DFT (r2SCAN) gives MoNb3Ta2W6 [Immm] an average DOS within approximately ±0.4 eV of the Fermi level of 0.577 states/eV per atom, a Voigt–Reuss–Hill shear modulus of 94.48 GPa, a Young's modulus E in the Hill approximation of 252.7 GPa, a formation energy referenced to the Immm phases of NbW2Mo and NbW2Ta of -6.125 meV atom⁻¹, a νH of 0.337 and a polycrystalline longitudinal sound velocity of 5.004 km/s.

DFT (PBEsol) predicts that P substituting for C (site 3 of 3) in Hf3Zr2C3N2 [Cm] (1 in 9) has an average DOS within approximately ±0.4 eV of the Fermi level of 0.239 states/eV per atom.

r²SCAN+D3(BJ) predicts that a substitutional Cl impurity at the Br site (ClBr) in Br2Ca3Cu2O4 [I4/mmm] (25% Cl substitution) has an average DOS within approximately ±0.4 eV of the Fermi level of 0.144 states/eV per atom.

r²SCAN+rVV10 gives a neutral Si vacancy (6-fold site) in LaRhSi2 [P21/m] (32-atom cell) an average DOS within approximately ±0.4 eV of the Fermi level of 0.446 states/eV per atom.

DFT (r2SCAN) predicts that neutral O in an interstitial position (O_i) in CuSb5Ti10 [C2] (supercell size: 32 atoms) has an average DOS within approximately ±0.4 eV of the Fermi level of 0.786 states/eV per atom.

r²SCAN+rVV10 gives a substitutional Fe impurity at the Pd site (FePd) (site 3 of 5) in CuPd14Ta [P4/mmm] (sublattice concentration 1/28) (remark: doubtful: the average over energy may be far from the value at the Fermi level itself, and can even change the other way) an average DOS within approximately ±0.4 eV of the Fermi level of 0.861 states/eV per atom.

DFT (r2SCAN) predicts that Co5FeGa2 [I4/mmm] has an average DOS within approximately ±0.4 eV of the Fermi level of 0.607 states/eV per atom, a spin polarisation near the Fermi level of -47.67 % and a largest atomic spin magnetic moment of 3.069 μ_B.

DFT-LDA gives the neutral Rh vacancy (VRh) in PdRh2Se4 [I4_1/amd] (supercell size: 28 atoms) an average DOS within approximately ±0.4 eV of the Fermi level of 0.596 states/eV per atom.